Calculated properties

indium gallium sulfide InGaS2 (R3m, no. 160), 2D sheet, 4 layers thick by PBEsol+D3 -> calculated bandgap energy 0.69 eV
alpha-potassium tetrahydridoborate (F-43m, no. 216) by HSE06+D3(BJ) -> calculated lowest direct bandgap 7.724 eV
Ge2Si (P3m1, no. 156), point defect Va_Ge[0] (site 8 of 8), 36-atom simulation cell by RPBE -> calculated energy gap between occupied and unoccupied states 0.000 eV
WMoSi4 (Imma), Ga substituting for Si (next to 3 Mo, 5 Si and 2 W), 1 in 24 by r2SCAN (remark: doubtful: it includes the strain energy of another functional's geometry) -> energy of substitution 0.54 eV
Mo4S3Se5 (P3m1), P substituting for S (site 1 of 3), 11.1% P by r2SCAN -> calculated energy gap between occupied and unoccupied states 0.000 eV
Ge3Si3N8 (Cc, no. 9), point defect C_N (site 4 of 8), 1/16 substitution by PBE -> a 8.155 Å, b lattice parameter 14.09 Å, unit-cell parameter c 5.763 Å, ⟨d⟩ from the doped site to its 3 NNs 1.877 Å, relative change in mean atomic volume 1.005 %
MoP (P3m1), S substituting for P, 1 in 18 by r2SCAN -> electronic density of states near the Fermi level (within about 0.4 eV) 0.380 states/eV per atom
common salt (NaCl), (110) slab, 5.9 Å thick film by PBE+D3 -> VBM depth below vacuum 6.05 eV [experiment: NaCl (Fm-3m): ionisation energy 8.54 eV (photoelectric threshold)]
orthorhombic MgGeN2 (Pna21), (100) surface, 5.5 Å film by LDA -> electron affinity χ 3.49 eV
3R-silver indium oxide, point defect Zn_Ag, 1/7 substitution by PBE+D3(BJ) -> calculated width of the largest electronic gap close to EF 0.205 eV, calculated energy gap between occupied and unoccupied states 0.000 eV [experiment: undoped AgInO2 (α, delafossite, R-3m): band gap 1.92 eV]
intermetallic CuAl5 (Cmmm, no. 65), point defect Au_Cu, 1/6 substitution by PBEsol -> electronic density of states near the Fermi level (within about 0.4 eV) 0.355 states/eV per atom
HfTiS3Se (P3m1, no. 156), point defect Va_S[0] (site 2 of 3), 24-atom simulation cell by PBE -> calculated energy gap between occupied and unoccupied states 0.000 eV
CdZnSeTe (R3m, no. 160), point defect In_Cd, 1/7 substitution by SevenNet-0 (machine-learned potential) -> energy of substitution 0.13 eV
intermetallic Hf4ZrAl3 (P-6m2, no. 187) by SevenNet-0 (machine-learned potential) -> G_Hill 24.11 GPa, E_VRH 67.43 GPa, C11 131.4 GPa, C12 95.32 GPa, C13 98.78 GPa, C33 147.8 GPa
MnP-type nickel monosilicide(001) surface, 13.7 Å thick film by LDA -> average nearest-neighbor distance ⟨dNN⟩ 2.243 Å, slab thickness between the outermost nuclei 12.25 Å, separation of the closest pair of atoms 2.214 Å
Cu2CdSnTeS3 (Cm) by HSE06 (remark: doubtful: it includes the strain energy of another functional's geometry) -> mixing energy relative to Cu2CdSnTe4 and Cu2CdSnS4 in the I-42m structure 29.07 meV per atom
Mg2MnB6 (C2/m), (001) surface, 6.2 Å film by PET-OMat-S (machine-learned potential) -> γ_surf 1.86 J/m^2
Bi2Sb4Se6Te3 (C2/m, no. 12), 2D sheet, 1-layer-thick film by r2SCAN+D3(BJ) -> electron affinity χ 4.56 eV
zirconium titanium vanadium nitride Zr2Ti2VN5 (Immm, no. 71) by PBE (remark: not the ground state) -> electronic density of states near the Fermi level (within about 0.2 eV) 0.509 states/eV per atom, spin polarization near EF 24.45 %, maximum atom-resolved spin moment 1.236 μB
Hf2SnSiO8 (Immm, no. 71) by PBE -> a 6.207 Å, b lattice parameter 6.656 Å, unit-cell parameter c 6.662 Å, ρ 7.624 g/cm^3, average nearest-neighbor distance ⟨dNN⟩ 1.924 Å, mean interatomic distance between silicon and its 6 nearest neighbouring atoms 1.860 Å
titanium tin selenide TiSnSe4 (P2/m, no. 10) by PBE+D3(BJ) -> volume per atom 23.3 Å3/atom
Cd2SeTe (P3m1, no. 156), point defect Va_Cd[0] (site 2 of 6), 36-atom simulation cell by PBE+D3(BJ) -> maximum atom-resolved spin moment 0.000 μB
Ga4P2AsSb (R3m), neutral P-on-As antisite, 32-atom cell, from the pure elements by MACE-MPA-0 (machine-learned potential) -> ΔEf -0.13 eV
intermetallic CoAl3(11-20) surface (R-3m, no. 166), 4.2 Å thick film by PBEsol -> electronic density of states near the Fermi level (within about 0.2 eV) 0.824 states/eV per atom, spin polarization near EF -41.82 %, maximum atom-resolved spin moment 1.446 μB